Calculated properties

r2SCAN ΔSCF on r2SCAN+rVV10 geometries predicts that an O atom (in CH2O; bonded to C, and to 2 Ir of the surface) of the adsorbed product of the step OMe* → H2C=O* + H* (earlier: OMe is adsorbed alone) on bare Ir(111) surface (θ = 0.98 nm⁻²) (remark: not checked against measurements; the product may have lower forms) has a core-level O 1s binding-energy shift (relative to O bonded to H and C in gaseous MeOH, after adding the adsorbate-free surface's work function) of -3.07 eV, an initial-state part of the O 1s shift (relative to O bonded to H and C in gaseous MeOH, after adding the adsorbate-free surface's work function) of 2.35 eV and a final-state (screening) part of the O 1s shift (relative to O bonded to H and C in gaseous MeOH, after adding the adsorbate-free surface's work function) of -5.42 eV.

HSE06 ΔSCF on r2SCAN+rVV10 geometries predicts that a Cl atom (in ClH2Si; bonded to Si, and to Ti of the surface) of reacted SiH2Cl2 (split into ClH2Si (on O and Ti) and Cl (on Ti)) on bare TiO<sub>2</sub> anatase (101) surface (θ = 0.86 nm⁻²) (remark: its lab check passed, but had no case like this; other products may be lower) has a Cl 2p3/2 core ionization energy (relative to the vacuum level of the surface with no adsorbate, calibrated using one experimental peak) of 205.05 eV.

transition-state theory on ωB97M-V//r2SCAN+rVV10 gives the etch step (*O)Si(CH3)3 + HF(g) + H2O(g) → *OH + H2O(g) + SiF(CH3)3(g) (HF breaking the last Si-O back bond, with H2O as the proton's relay) on α-cristobalite SiO<sub>2</sub>(101) surface with 2.4 trimethylsiloxy groups/nm² and 2.4 OH/nm² (1.63 nm^2 surface supercell) (remark: r2SCAN+rVV10 missed its lab check on barriers) a base-10 logarithm of the forward rate constant in s⁻¹ at 25 °C, with the adsorbed state as the initial state of -16.8, a base-10 logarithm of the forward rate constant in s⁻¹ at 250 °C, with the adsorbed state as the initial state of -4.6 and a base-10 logarithm of the forward rate constant in s⁻¹ at 600 °C, with the adsorbed state as the initial state of 1.9.

DFT-PBEsol predicts that a single Mo adatom on monolayer h-BN under 3% of biaxial tension (remark: the same calculation in r2SCAN+rVV10 missed its lab check on metal adatoms; a closer site of lower spin may have been missed) has an E<sub>ads</sub> (vs. isolated atom, negative = bound) of -0.204 eV.

ωB97M-V/SMD//B3LYP-D4 with 12 explicit outer waters plus a DLPNO-CCSD(T) correction found without them gives the aqueous equilibrium [ScF2(H2O)4]⁺ ⇌ [ScF2(OH)(H2O)3] + H⁺ (remark: the same calculation in ωB97M-V/SMD missed its lab check; the method's mean absolute error on like measurements is 1.9 log units) a pKa (25 °C) of 11.7.

r2SCAN+rVV10 gives SiMe4 adsorbed on bare Cu(100) (coverage 0.99 per nm², intact) a q<sub>ads</sub> (Bader, net) of -0.04 e and a Φ(with adsorbate) − Φ(without adsorbate) of -0.41 eV.

r2SCAN with semicore states gives a Ga atom (bonded to 5 O at 1.90 to 1.98 Å) in non-crystalline In-Ga oxide of metal composition In:Ga = 1:5 (quenched, defect-free, sample ID 5) (remark: such values missed their lab check; a learned potential made the glass) a nuclear quadrupole coupling constant C_Q of ⁷¹Ga of -12.6 MHz.

r2SCAN molecular dynamics gives one impact of a neutral 25 eV Ar atom on fluorinated monoclinic HfO2(-111), with 18.3 F per nm², after adding 3.1 HF per nm² (incident along the normal, on a line that passes 1.60 Å from F 2.5 Å below the top and 0.76 Å from F 3.6 Å below the top, slab at 0 K) (remark: not checked against measurements; the total energy wasn't well conserved; one trajectory, not a mean) an outgoing kinetic energy of the scattered argon projectile of 2.07 eV and an E<sub>out</sub>/E<sub>in</sub> for reflected Ar of 8.3 %.

RPBE on rescaled r2SCAN geometries predicts that the Br<sub>i</sub> defect in Ni<sub>3</sub>Si (Pm-3m, no. 221) (most stable site, Br takes a site of Si and pushes that atom out, Br next to 10 Ni, one Si atom moved from its own site to a site of Ni, host Ni displaced off the lattice sites, Br taken from HBr with release of H2) (remark: not checked against measurements; the small cell strains the interstitial, raising its energy) has a solution energy E<sub>sol</sub> excluding zero-point energy of 7.68 eV and a solution energy including r2SCAN zero-point energy of 7.69 eV.

HISS gives interstitial H near the interface of SiO<sub>2</sub> on Si<sub>0.5</sub>Ge<sub>0.5</sub>(001) strained to Si (0.6 Å inside a-SiO<sub>2</sub> from interface 1, Si coordination number 2 (q = +1) and 1 (q = -1)) (remark: one site in one model; a metastable level in HSE06; its rebonding leaves an atom further out short of a bond; the same calculation in HSE06 missed its lab check) an ε(+1/0) − E<sub>VBM</sub>, Si<sub>0.5</sub>Ge<sub>0.5</sub> of 0.43 eV and an ε(0/-1) − E<sub>VBM</sub>, Si<sub>0.5</sub>Ge<sub>0.5</sub> of 0.36 eV.

DFT-r2SCAN predicts that F_O in amorphous Ga-Zn oxide (Ga:Zn = 1:1) (where the host O had one 1.89 Å bond to Ga and three bonds to Zn of 1.94, 1.97 and 2.05 Å) (remark: a learned potential made the glass; not checked against measurements; one site in one model; includes a lasting rearrangement of the glass) has a Fermi level, counted upwards from the conduction band minimum, at which the ion takes two electrons and parts into a neutral O vacancy and a distant ion (charge +1) of 0.26 eV.

RPBE//r2SCAN+rVV10 predicts that a neutral B atom on Ga's site in bare GaAs(001)-c(4×4) (β structure) (periodic surface cell, 1.28 nm²) (remark: r2SCAN+rVV10 missed its lab check) has a third-layer segregation energy relative to the ninth atomic layer (negative if favorable) of -0.72 eV, a layer-9-to-layer-5 segregation energy, counting atomic layers (negative means favourable) of -0.08 eV and a segregation energy from the ninth to the seventh atomic layer (negative if favorable) of -0.06 eV.

DFT-r2SCAN gives Au migration by the vacancy mechanism in Ni2Al3 (P-3m1) (on Ni's site, paired with a vacancy of Ni) (remark: not checked against measurements) a solute–vacancy binding energy (positive = attractive) of 0.14 eV.

PBEsol on r2SCAN geometries predicts that the Si<sub>Al</sub> defect in AlRh (Pm-3m, no. 221) (remark: not checked against measurements) has a dissolution energy of Si with elemental bulk Si and Al as reference states of 0.80 eV.

BEEF-vdW + harmonic transition-state theory on rescaled rev-vdW-DF2 geometries and vibrations gives F diffusion toward the bulk at the Si-terminated PtSi(011) surface (with b < a < c, the weakest-bound member of an adsorbed layer of F at 5.1 atoms/nm² (4 per cell), the others staying on the surface, from the most stable site in the first 2.37 Å beneath the surface to the most stable site 2.37–4.73 Å beneath it) (remark: not checked against measurements) a log10 of the rate coefficient in 1/s at 200 °C of -7.2, a log10 of the rate coefficient in 1/s at 300 °C of -3.7 and a log10 of the rate coefficient in 1/s at 400 °C of -1.3.

HSE06//r2SCAN+rVV10 gives the reaction F(g) → F(surface) on 4H-SiC(11-20), clean before adsorbing 22.4 F nm⁻² (1.07 nm^2 surface supercell) (remark: r2SCAN+rVV10 missed its lab check on metals; a rebuilt layer, which a real surface needn't reach) a mean ΔE<sub>rxn</sub> from zero up to this coverage of -4.82 eV.

RPBE//rev-vdW-DF2 predicts that CH3 adsorbed on Co/Si-terminated CoSi(100) precovered with 3.4 CH2CHCH2 per nm² (1.17 nm² cell) (remark: the same calculation in rev-vdW-DF2 missed its lab check on clean surfaces) has a surface binding energy of the adsorbate, E<sub>b</sub> (negative if bound) of -1.11 eV and a weakening of adsorption relative to the clean surface (positive if weaker) of 0.67 eV.

TASK on r2SCAN geometries predicts that Pmc2₁ MgZnO<sub>2</sub> with an Ga-for-Mg substitution level of 3.12% (6.6×10²⁰ cm⁻³) (ordered alloy, neutral dopants in a periodic supercell, undoped r2SCAN lattice parameters, without SOC) (remark: the same calculation in HSE06 missed its lab check) has an E<sub>F</sub> − E<sub>V</sub> of 4.314 eV, an upward shift of the absorption onset energy of 0.541 eV, an electron conductivity effective mass of 0.462 mₑ and a plasma energy E<sub>p</sub> without background dielectric screening of 1.41 eV.

r2SCAN-D4//ωB97X-D3(BJ) gives the gas-phase abstraction Rh(MeCp)(chd) + O → Rh(cyclo[CH2CHCHCHCHCH])(MeCp) + OH (chd: 1,3-cyclohexadiene) (remark: the same calculation in ωB97M-V missed its lab check on transition metals' reaction enthalpies) a reaction enthalpy ΔH<sub>r</sub> (298 K) of -100.4 kJ/mol.

optB88-vdW//rev-vdW-DF2 gives Co(CO)<sub>3</sub>(NO)* → Co(CO)<sub>2</sub>(NO)* + CO* on CoSi<sub>2</sub>(111) with Si termination and a CH<sub>3</sub> precoverage of 5.4 per nm² (cell cross-section 1.12 nm^2) (remark: the same calculation in rev-vdW-DF2 missed its lab check on clean surfaces' barriers; the surface itself rearranges; any barrier to entering the layer is left out) a transition-state energy relative to the gas-phase reactant of -0.52 eV.

DFT-r2SCAN gives a Ga atom (bonded to 4 O; 2.95 Å from the defect) at an O vacancy (charge +2; the missing O was bonded to 1 Ga and 3 Zn; nearest metals Ga at 1.8 Å, Zn at 2.0 Å, Zn at 2.3 Å, Zn at 2.5 Å and Ga at 2.9 Å) in amorphous phase of In-Ga-Zn-O with 1:1:4 cation stoichiometry (remark: such values missed their lab check; a learned potential made the glass) a nuclear quadrupole coupling constant C_Q of ⁷¹Ga of 22.6 MHz and a quadrupolar asymmetry parameter η<sub>Q</sub> of 0.34.

RPBE//rev-vdW-DF2 predicts that the reaction Ru(C2H5)Cp(CO)2(g) + 71/12 O3(g) → Ru(s) + 9 CO2(g) + 13/4 H2(g) + 7/4 H2O(g) (remark: this method missed its lab check, putting depositions too far uphill) has a ΔE<sub>elec</sub> of reaction of -44.60 eV, a ΔG at 200 °C with each gas at 1 bar of -49.09 eV, a ΔG at 300 °C with each gas at 1 bar of -49.97 eV and a ΔG at 400 °C with each gas at 1 bar of -50.84 eV.

PBEsol on HSE06 geometries predicts that the N<sub>O</sub>–N<sub>O</sub> complex in B1 MgO (charge +3, spin 1/2, about C2v symmetry, nucleus: O with 6 Mg at 2.08 to 2.20 Å, 3.03 Å from the atom with the most spin, mean of 4 alike) has an isotropic ¹⁷O hyperfine constant A<sub>iso</sub> of -4.29 MHz, an anisotropic ¹⁷O hyperfine coupling constant b (A∥ = a + 2b) of -1.87 MHz, a ¹⁷O nuclear quadrupole coupling e²Qq/h of 0.63 MHz and a spin-up minus spin-down electron count in the atom's Voronoi cell of 0.010 electrons.

DFT-HSE06 predicts that the Li<sub>Al</sub> defect in wurtzite AlN (P6<sub>3</sub>mc, no. 186) (charge -1, spin 1/2, about C3v symmetry, nucleus: Al with 4 N at 1.89 to 1.91 Å, 2.83 Å from the atom with the most spin) (remark: the isotropic part lacks core polarization) has an a<sub>iso</sub>(²⁷Al) of 5.40 MHz and a ²⁷Al anisotropic hyperfine constant b (A∥ = a + 2b) of 0.38 MHz.

r2SCAN+rVV10 gives the reaction Si-CH3 + HBr → Si-Br + CH4 of one molecule with one Si-CH3 bond in porous organosilicate glass (SiCOH) with two methyl groups to three Si (modelled as Si27C18O45H54) (at one 1.84 Å bond picked as typical, with the attacked Si bonded to 3 O and 1 C, and the leaving C to 3 H and 1 Si at angles of 110°, 111° and 111° to the bond, at the transition state) (remark: the glass is a bond-switching model) a partial-Hessian imaginary frequency (remaining host atoms fixed) of 205 1/cm, an interatomic distance from the attacked Si center to the leaving-group C of 2.23 Å, a Si–Br distance (attacked atom to the molecule's Br) of 2.91 Å, a distance of the transferred hydrogen atom from the molecule's bromine atom of 2.07 Å and a distance between the leaving-group carbon and the transferring hydrogen of 1.19 Å.

rev-vdW-DF2 predicts that surface-bound Ru(CH<sub>2</sub>C(CH)CH<sub>2</sub>) on the aluminum/ruthenium-terminated (110) facet of RuAl has a shortest adsorbate-surface Ru-Ru bond length of 2.34 Å, a smallest bond length between Ru of the adsorbate and Al of the surface of 2.45 Å, a smallest bond length between C of the adsorbate and Ru of the surface of 2.04 Å, a smallest bond length between C of the adsorbate and Al of the surface of 2.36 Å, a longest C-C bond length in the adsorbate of 1.51 Å and a d_Ru–C of the adsorbed species of 2.06 Å.

rev-vdW-DF2 predicts that an ordered monolayer of the amine C8H19N (R-NH2 → RNH2*, R = octyl) on bare tetragonal SrTiO3(001), SrO-ended (packing density 3.3 molecules/nm², 1 per supercell) (remark: this kind of calculation missed its lab check; such tilts were far too large) has a θ<sub>tilt</sub> of the chains (vs surface normal) of 56 °.

ωB97M-V/SMD//B3LYP-D4 predicts that the H<sub>3</sub>PO<sub>4</sub>-aided B-O hydrolysis step in the aqueous etching of borosilicate glass (cluster model BF<sub>2</sub>-OSi(OH)<sub>3</sub>) (microsolvated by 3 extra waters, 1 mol/L etchant, associative route) (remark: this method missed its lab check; a deeper minimum may come first, from which it would be higher) has an overall free-energy barrier ΔG‡ (25 °C, largest climb from the reactants or any earlier minimum) of 44.4 kJ/mol and a log10 of the per-bond transition state theory rate in s⁻¹ at 25 °C in 1 M etchant of 5.0.

a mean-field microkinetic model on RPBE//rev-vdW-DF2 (worse than guessing on published processes) gives thermal ALD of ZrAl3 on Al-terminated D023-ZrAl3(110) from Zr(CH3O)(MeCp)2(CH3), then Al(N(CH3)2)3, then H2 (doses: 10 Pa for 2 s then 100 Pa for 10 s then 100 Pa for 10 s, with 5 s purges) (remark: this model missed its lab check; the model has no sink for the precursor's carbon, so any that stays limits growth; saturation is unsure, as dense layers rebuild the surface; no growth of ZrAl3, with solid ZrN favoured; that may be false, as this functional puts deposition too far uphill) a net GPC (Al, 100 °C) of 0.00 atoms/nm² and a net GPC (Zr, 100 °C) of 0.00 atoms/nm².

LAK on r2SCAN geometries predicts that an O atom (bonded to 1 In and 3 Zn; 3.33 Å from the defect) at an O vacancy holding two H (charge +2; as one H on metal and a hydroxyl; the missing O was bonded to 2 In and 1 Zn; nearest metals Zn at 1.9 Å, In at 2.0 Å, In at 2.0 Å, In at 3.2 Å and Zn at 3.9 Å) in non-crystalline In-Zn oxide of metal composition In:Zn = 1:2 (remark: such values missed their lab check; a learned potential made the glass) has an oxygen-17 quadrupolar coupling C_Q of 2.32 MHz.

DFT-r2SCAN predicts that an In atom (bonded to 6 O; 3.66 Å from the defect) at interstitial H (charge +1; as a hydroxyl; nearest metals Ga at 2.3 Å, In at 2.6 Å, Ga at 2.8 Å, Ga at 2.8 Å and Ga at 2.9 Å) in amorphous phase of In-Ga-Zn-O with 1:2:1 cation stoichiometry (remark: not checked against measurements; a learned potential made the glass; without the cell's charged background, about 0.2 eV higher per unit of positive charge; with the core hole its sign may differ) has a ΔE<sub>B</sub>(In 1s, initial state) with respect to the pristine-film In average of 0.75 eV and an initial-state ΔBE(In 1s) vs. the same atom without the defect of 0.06 eV.

HSE06 on r2SCAN geometries gives an O atom (bonded to 3 In and 1 Zn; 2.75 Å from the defect) at an O vacancy with one H 2.8 Å away (charge -1; as H on metal; the missing O was bonded to 3 In; the metals nearest to the vacant site are In at 1.5 Å, In at 1.9 Å, In at 2.3 Å, In at 2.8 Å and In at 3.4 Å) in non-crystalline In-Zn oxide of metal composition In:Zn = 5:1 (remark: such values missed their lab check; a learned potential made the glass; metals trap two of the electrons, and in HSE06 such forms are almost never as stable as charge +1) an oxygen-17 quadrupolar coupling C_Q of 2.62 MHz.